DFT results

* ZrRuPt2 [P4/mmm]: DFT-r2SCAN volume-specific absorption cross-section σ_abs/V of a small sphere in H₂O (400–700 nm) 8.2 μm²/μm³, volume-specific absorption cross-section σ_abs/V of a small sphere in H₂O (700–1350 nm) 4.7 μm²/μm³
* Ta2Nb3 [Fmmm]: DFT-r2SCAN volume-specific absorption cross-section σ_abs/V of a small sphere in H₂O (400–700 nm) 15 μm²/μm³, volume-specific absorption cross-section σ_abs/V of a small sphere in H₂O (700–1350 nm) 4.3 μm²/μm³
* TaNbAl2 [P4/mmm]: DFT-r2SCAN volume-specific absorption cross-section σ_abs/V of a small sphere in H₂O (400–700 nm) 18 μm²/μm³, volume-specific absorption cross-section σ_abs/V of a small sphere in H₂O (700–1350 nm) 4.5 μm²/μm³
* La6Ir2PtAu3 [C2/m]: DFT-r2SCAN volume-specific absorption cross-section σ_abs/V of a small sphere in H₂O (400–700 nm) 21 μm²/μm³, volume-specific absorption cross-section σ_abs/V of a small sphere in H₂O (700–1350 nm) 4.5 μm²/μm³
* Ni4PdIn [F-43m]: DFT-r2SCAN volume-specific absorption cross-section σ_abs/V of a small sphere in H₂O (400–700 nm) 19 μm²/μm³, volume-specific absorption cross-section σ_abs/V of a small sphere in H₂O (700–1350 nm) 4.6 μm²/μm³
* Ba2PdAg2 [C2/m]: DFT-r2SCAN volume-specific absorption cross-section σ_abs/V of a small sphere in H₂O (400–700 nm) 27 μm²/μm³, volume-specific absorption cross-section σ_abs/V of a small sphere in H₂O (700–1350 nm) 9.1 μm²/μm³
* Ni2SnTe2 [P6_3/mmc]: r2SCAN+rVV10 volume-specific absorption cross-section σ_abs/V of a small sphere in H₂O (400–700 nm) 17 μm²/μm³, volume-specific absorption cross-section σ_abs/V of a small sphere in H₂O (700–1350 nm) 6.0 μm²/μm³
* CaLaMg2Ge2 [P-3m1]: DFT-r2SCAN volume-specific absorption cross-section σ_abs/V of a small sphere in H₂O (400–700 nm) 13 μm²/μm³, volume-specific absorption cross-section σ_abs/V of a small sphere in H₂O (700–1350 nm) 5.5 μm²/μm³
* BaInSi [P6_3/mmc]: DFT-r2SCAN volume-specific absorption cross-section σ_abs/V of a small sphere in H₂O (400–700 nm) 12 μm²/μm³, volume-specific absorption cross-section σ_abs/V of a small sphere in H₂O (700–1350 nm) 6.6 μm²/μm³
* Ta6NiRh [Pm-3]: DFT-r2SCAN volume-specific absorption cross-section σ_abs/V of a small sphere in H₂O (400–700 nm) 9.1 μm²/μm³, volume-specific absorption cross-section σ_abs/V of a small sphere in H₂O (700–1350 nm) 2.8 μm²/μm³
* Mg7Al3 [C2/m]: DFT-r2SCAN volume-specific absorption cross-section σ_abs/V of a small sphere in H₂O (400–700 nm) 5.1 μm²/μm³, volume-specific absorption cross-section σ_abs/V of a small sphere in H₂O (700–1350 nm) 1.5 μm²/μm³
* Sc2FeCuC [P4/mmm]: DFT-r2SCAN volume-specific absorption cross-section σ_abs/V of a small sphere in H₂O (400–700 nm) 17 μm²/μm³, volume-specific absorption cross-section σ_abs/V of a small sphere in H₂O (700–1350 nm) 8.6 μm²/μm³
* Ni2InAl [P63/mmc]: DFT-r2SCAN volume-specific absorption cross-section σ_abs/V of a small sphere in H₂O (400–700 nm) 18 μm²/μm³, volume-specific absorption cross-section σ_abs/V of a small sphere in H₂O (700–1350 nm) 9.7 μm²/μm³
* Ca3Mg2Ag6 [Im-3m]: DFT-r2SCAN volume-specific absorption cross-section σ_abs/V of a small sphere in H₂O (400–700 nm) 38 μm²/μm³, volume-specific absorption cross-section σ_abs/V of a small sphere in H₂O (700–1350 nm) 2.7 μm²/μm³
* Y4Rh5In [P4/mmm]: DFT-r2SCAN volume-specific absorption cross-section σ_abs/V of a small sphere in H₂O (400–700 nm) 21 μm²/μm³, volume-specific absorption cross-section σ_abs/V of a small sphere in H₂O (700–1350 nm) 6.9 μm²/μm³
* HfNi4Al3 [P4/mmm]: DFT-r2SCAN volume-specific absorption cross-section σ_abs/V of a small sphere in H₂O (400–700 nm) 16 μm²/μm³, volume-specific absorption cross-section σ_abs/V of a small sphere in H₂O (700–1350 nm) 7.8 μm²/μm³
* ZrRhCuSn [F-43m]: DFT-r2SCAN volume-specific absorption cross-section σ_abs/V of a small sphere in H₂O (400–700 nm) 11 μm²/μm³, volume-specific absorption cross-section σ_abs/V of a small sphere in H₂O (700–1350 nm) 2.5 μm²/μm³
* La2Ni2Ga [P4/mbm]: DFT-r2SCAN volume-specific absorption cross-section σ_abs/V of a small sphere in H₂O (400–700 nm) 16 μm²/μm³, volume-specific absorption cross-section σ_abs/V of a small sphere in H₂O (700–1350 nm) 4.9 μm²/μm³
* ScCu2Zn2 [P21/m]: DFT-r2SCAN volume-specific absorption cross-section σ_abs/V of a small sphere in H₂O (400–700 nm) 18 μm²/μm³, volume-specific absorption cross-section σ_abs/V of a small sphere in H₂O (700–1350 nm) 5.4 μm²/μm³
* Sr3ZnGa [Cmcm]: r2SCAN+rVV10 volume-specific absorption cross-section σ_abs/V of a small sphere in H₂O (400–700 nm) 36 μm²/μm³, volume-specific absorption cross-section σ_abs/V of a small sphere in H₂O (700–1350 nm) 6.7 μm²/μm³
* Ti [Ibam]: DFT-r2SCAN volume-specific absorption cross-section σ_abs/V of a small sphere in H₂O (400–700 nm) 11 μm²/μm³, volume-specific absorption cross-section σ_abs/V of a small sphere in H₂O (700–1350 nm) 3.5 μm²/μm³
* YPdIn [P-62m]: DFT-r2SCAN volume-specific absorption cross-section σ_abs/V of a small sphere in H₂O (400–700 nm) 17 μm²/μm³, volume-specific absorption cross-section σ_abs/V of a small sphere in H₂O (700–1350 nm) 6.6 μm²/μm³
* ZrIrIn [P-62m]: DFT-r2SCAN volume-specific absorption cross-section σ_abs/V of a small sphere in H₂O (400–700 nm) 8.5 μm²/μm³, volume-specific absorption cross-section σ_abs/V of a small sphere in H₂O (700–1350 nm) 4.4 μm²/μm³
* LaNi4Ge2 [R-3m]: DFT-r2SCAN volume-specific absorption cross-section σ_abs/V of a small sphere in H₂O (400–700 nm) 21 μm²/μm³, volume-specific absorption cross-section σ_abs/V of a small sphere in H₂O (700–1350 nm) 5.8 μm²/μm³